At the r2SCAN level, Si: silicon with 2 C and 1 Ni added, and 1 Si removed, structure b342d0 shows a ΔE vs. initial structure of -2.26 eV.